DFT results

- GaAgPd5 in P4/mmm: r2SCAN Ga 4p PDOS per atom integrated over occupied states 1.9, normalized first moment of the occupied Ga 4p projected density of states about E_F -3.52 eV
- Pt2SbTe in R3m: r2SCAN+rVV10 mean Bader charge on platinum atoms -0.52 e, mean Bader charge on antimony atoms 0.69 e, mean Bader charge on tellurium atoms 0.35 e
- Au3Y4Si in Pmm2: r2SCAN CIE L* 76, CIELAB a* (+ red, − green) 0.00, CIELAB yellow-blue coordinate b* 6, C* 6
- CuMgBa in I4/mmm: r2SCAN minimum Mg–Cu interatomic distance 2.70 Å, minimum Ba–Cu interatomic distance 3.43 Å
- NbSrH5 in Pnnm: r2SCAN m_e* 0.27 m₀
- IrRh3B3 in R-3: r2SCAN Re(ε) at 633 nm 0.85, imaginary part of the dielectric function at 633 nm 16
- SrCaIrGa in R3m: r2SCAN+rVV10 (remark: metallic, and in good metals electrons carry most of the heat) B/G 3.01, longitudinal wave velocity 2.96 km s⁻¹, transverse sound velocity 1.42 km s⁻¹, average sound velocity 1.60 km s⁻¹, Θ_D 153 K, minimum phonon thermal conductivity 0.33 W/(m·K)
- Y3RhIrPtZn3 in P-6, 193Ir Mössbauer spectrum: r2SCAN δ_IS (Ir, rel. to Ir metal) 2.12 mm/s
- C12H13B2N in P-1: r2SCAN+rVV10 atomic volume 9.0 A^3/atom
- Al3PtLa2CaGe2 in Amm2: r2SCAN average Bader volume of Ca 13.7 Å3, average Bader volume of La 22.2 Å3, average Bader volume of Pt 36.2 Å3, average Bader volume of Al 14.1 Å3, average Bader volume of Ge 30.5 Å3
- HgNa6Br6Cl2 in Fm-3m: r2SCAN+SOC VB spin splitting 0.00 meV, valence-band spin-splitting strength α_v 0.00 eV Å, conduction-band spin splitting 0.00 meV, linear spin-splitting coefficient of the conduction band 0.00 eV Å
- Al3Pd2Sr in P6/mmm: r2SCAN small-sphere absorption in water over the 400–700 nm range 27 μm²/μm³, small-sphere absorption in water over the 700–1350 nm range 4.3 μm²/μm³
- CrMn3Co4 in I4/mmm: r2SCAN elastic shear modulus 105 GPa, Young's modulus of elasticity 258 GPa, Poisson's ratio 0.23, crystal density 7.92 g/cm3, K 160 GPa, universal anisotropic index 0.83
- ZrHfCa2O6 in P21/c: r2SCAN minimum Hf–O interatomic distance 2.08 Å, minimum Zr–O interatomic distance 2.10 Å, minimum Ca–O interatomic distance 2.33 Å
- KO2F2 in C2/m: r2SCAN+rVV10 electron effective mass at 2° from [101] 3.8 m₀, electron effective mass m_e* along the b direction 46 m₀
- ZnCu2CaBa2O6 in P4/mmm: r2SCAN+U mean Bader charge on barium atoms 1.55 e, mean Bader charge on calcium atoms 1.58 e, mean Bader charge on copper atoms 1.05 e, mean Bader charge on zinc atoms 0.94 e, mean Bader charge on oxygen atoms -1.29 e
- Pb5Ge3O11 in P3: r2SCAN+SOC VB spin splitting 0.00 meV, conduction-band spin splitting 64 meV, linear spin-splitting coefficient of the conduction band 0.38 eV Å
- CoO2 in Pnnm: r2SCAN+U local magnetic moment on Co 0.22 μB, local magnetic moment on O 0.36 μB
- Hg2TaBr5 in I4mm: HSE06 theoretical electronic band gap 0.13 eV
- NaGdRe4O16·4H2O in P-4n2: r2SCAN VB effective density of states at 300 K 1.3e+21 per cm³, separation of the two highest valence bands in the VBM spin channel 0.00 eV, splitting between the highest spin-up and highest spin-down valence states 0.00 eV
- AuSc3O in I4/mcm: r2SCAN imaginary dielectric function ε_2 (interband only) at 3 eV 12, imaginary dielectric function ε_2 (interband only) at 5 eV 7.7
- InAsSe3 in Cmc21: r2SCAN+rVV10 (remark: elastically unstable) crystal density 5.74 g/cm3
- OsAlBaO6 in P312: r2SCAN mean Bader charge on barium atoms 1.72 e, mean Bader charge on aluminum atoms 2.59 e, mean Bader charge on osmium atoms 2.76 e, mean Bader charge on oxygen atoms -1.18 e
- PdCo2Zr2Hf5 in P4/mbm: r2SCAN electronic density of states at the Fermi level N(E_F) 0.97 per eV per atom